{"compound": "dissociation of adsorbed Ir(CH2CHCH2) into adsorbed Ir(CH2CCH2) and H on N-precovered Ir(111) (5.8 N atoms per nm²)", "system": "supercell area of 1.03 nm²", "method": "harmonic transition-state theory on rev-vdW-DF2", "remark": "this method missed its lab check on clean surfaces' barriers; the barrier may be too low, as DFT didn't follow the whole path; DFT didn't follow the whole path", "log10 of the forward rate constant in s⁻¹ at 200 °C": -1.8, "log10 of the forward rate constant in s⁻¹ at 300 °C": 1.0, "log10 of the forward rate constant in s⁻¹ at 400 °C": 2.9, "log10(k_rev/s⁻¹) at 300 °C, per site at unit coverages": 8.6}
{"compound": "reaction AlH(CH3)2Cl* + NiCl* → AlH(CH3)Cl* + Ni(CH3)Cl* on the Al-terminated Ni2Al3(10-11) surface", "method": "harmonic transition-state theory on RPBE//rev-vdW-DF2", "log10(kf/s⁻¹) at 200 °C, per site at unit coverages": 0.9, "log10(kf/s⁻¹) at 300 °C, per site at unit coverages": 2.8, "log10(kf/s⁻¹) at 400 °C, per site at unit coverages": 4.2, "log10(k_rev/s⁻¹) at 300 °C, per site at unit coverages": 2.2}
{"compound": "reaction Rh(Me-amd)(CO)2* → Rh(Me-amd)(CO)* + CO* on Rh(111) precovered with 10.2 O per nm²", "system": "1.57 nm² cell, Me-amd: N,N'-dimethylacetamidinate", "method": "harmonic transition-state theory on r2SCAN+rVV10//rev-vdW-DF2", "remark": "the same calculation in rev-vdW-DF2 missed its lab check on clean surfaces' barriers; the slab's lower magnetic state isn't used; may be too fast, as any rise to the separated fragments isn't counted", "log10 of the forward rate constant in s⁻¹ at 200 °C": 8.3, "log10 of the forward rate constant in s⁻¹ at 300 °C": 9.3, "log10 of the forward rate constant in s⁻¹ at 400 °C": 10.0, "log10 of the reactive uptake coefficient at 300 °C, excluding site blocking by the layer": 0.0}
{"compound": "scission of surface-bound Hf(NH)Cl2 into surface-bound HfCl2 and NH on the Hf/N termination of HfN(100)", "method": "harmonic transition-state theory on r2SCAN+rVV10//rev-vdW-DF2", "remark": "the same calculation in rev-vdW-DF2 missed its lab check on barriers", "log10 of the forward rate constant in s⁻¹ at 200 °C": -9.7, "log10 of the forward rate constant in s⁻¹ at 300 °C": -5.7, "log10 of the forward rate constant in s⁻¹ at 400 °C": -2.8, "log10(k_rev/s⁻¹) at 300 °C, per site at unit coverages": 6.8}
{"compound": "cleavage of CHNH2* into CNH2* and H* on the Al/Cu-terminated (101) surface of θ-phase CuAl2", "method": "harmonic transition-state theory on rev-vdW-DF2", "remark": "this method missed its lab check on barriers", "log10 of the forward rate constant in s⁻¹ at 200 °C": 2.7, "log10 of the forward rate constant in s⁻¹ at 300 °C": 4.7, "log10 of the forward rate constant in s⁻¹ at 400 °C": 6.2, "log10(k_rev/s⁻¹) at 300 °C, per site at unit coverages": 7.4}
{"compound": "reaction Mo(PhEt)2* → Mo(cyclo[C(CHCH3)CHCHCHCHCH])(PhEt)* + H* on Mo(110) precovered with 4.6 NH per nm²", "system": "1.75 nm² cell, PhEt: ethylbenzene", "method": "harmonic transition-state theory on RPBE//rev-vdW-DF2", "remark": "the barrier may be far too high, as the path may not begin at the reactant's lowest pose; may be too fast, as any rise to the separated fragments isn't counted; the reactant is unbound in this method, so this means little", "log10 of the forward rate constant in s⁻¹ at 200 °C": 9.6, "log10 of the forward rate constant in s⁻¹ at 300 °C": 10.3, "log10 of the forward rate constant in s⁻¹ at 400 °C": 10.8}
{"compound": "O3* → O2* + O* step on the (10-15) facet of Ru precovered with 1.2 DMPD per nm²", "system": "1.69 nm² cell, dmpd: 2,4-dimethylpentadienyl", "method": "harmonic transition-state theory on rev-vdW-DF2", "remark": "this method missed its lab check on clean surfaces' barriers; an adsorbed state may be short-lived; it may split as it lands; no saddle was found on the path", "log10 of the forward rate constant in s⁻¹ at 200 °C": 13.0, "log10 of the forward rate constant in s⁻¹ at 300 °C": 13.1, "log10 of the forward rate constant in s⁻¹ at 400 °C": 13.1, "log10(k_rev/s⁻¹) at 300 °C, per site at unit coverages": -15.3}
{"compound": "the reaction [CH3][N]1[SiH2]2[N]([CH3])[C]12[CH3]* → cyclo[C(CH3)(NCH3)N(CH3)SiH2]* on Ni/Si-terminated NiSi(010) (axes b < a < c)", "method": "harmonic transition-state theory on optB88-vdW//rev-vdW-DF2", "remark": "the same calculation in rev-vdW-DF2 missed its lab check on barriers; a bond is so stretched that an adsorbate may be little more than its pieces; further bonds break past the saddle", "log10 of the forward rate constant in s⁻¹ at 200 °C": 7.1, "log10 of the forward rate constant in s⁻¹ at 300 °C": 8.3, "log10 of the forward rate constant in s⁻¹ at 400 °C": 9.1}